DFT results

- trigonal ordered Sn0.25Si0.75 [#156], under biaxial strain of +1.5% in the (0001) plane, other dimensions fixed: DFT-PBEsol energy relative to the unstrained cell 5.470 meV/atom, mean in-plane stress, positive in tension 2.504 GPa
- cubic perovskite CaSnO3 [Pm-3m]: DFT (LDA) lowest optical phonon at the zone centre (negative if imaginary) -152.4 cm⁻¹
- orthorhombic Mn2CaGe2 [#69]: DFT-PBEsol net magnetic moment 0.82 μB per atom
- Be4CdTe5 [I-4m2]: TM volume 24.2 Å³ per atom